Computed values

[DFT (LDA)] orthorhombic Al4CO4 (Cmc21), Pb-for-Al substitution (site 3 of 3), 12.5% Pb-doped: calculated energy separation between the highest filled and lowest empty states = 0.190 eV